Computed values

Within LDA on r2SCAN+rVV10 geometries, a free-standing (010) film of 6 cation layers cut from polar orthorhombic (Pca21) Hf0.5Zr0.5O2 (polar axis c, Hf and Zr in alternate planes, with 1 H2O taken up on each face per 27 Å² cell) (remark: not checked against measurements; sensitive to the arrangement of H) is found to have a magnitude of the difference between its faces' vacuum levels of 0.01 eV.
a slab model of the antipolar orthorhombic Pbca HfO₂ (001) surface (free-standing, 6 cation layers) (indices for (a, b, c) = (10.0, 5.2, 5.0) Å, 5 H₂O(ads) per 52 Å² on each side) was studied in r2SCAN+rVV10 (remark: not checked against measurements; some molecules are loosely bound and turn easily; sensitive to the arrangement of H), where its magnitude of the difference between its faces' vacuum levels equals 0.01 eV and its change in ionisation energy from the bare film (from the bulk band edge, mean of both faces) equals -1.54 eV.
Within r2SCAN on r2SCAN+rVV10 geometries, an M-phase (P21/c) ZrO₂ (1̄11) film with 5 layers of metal ions and vacuum on both sides (double-sided NH₃ adsorption, 3 per side per 44 Å² cell) (remark: not checked against measurements; sensitive to the arrangement of H) is found to have a magnitude of the difference between its faces' vacuum levels of 0.00 eV.
Within r2SCAN+rVV10, a free-standing (110) film of 4 cation layers cut from rutile (P42/mnm) TiO2 (2×1 cell, with 4 HF taken up on each face per 38 Å² cell) (remark: not checked against measurements; some molecules are loosely bound and turn easily; sensitive to the arrangement of H) is found to have a magnitude of the difference between its faces' vacuum levels of 0.00 eV and a change in ionisation energy from the bare film (from the bulk band edge, mean of both faces) of 0.77 eV.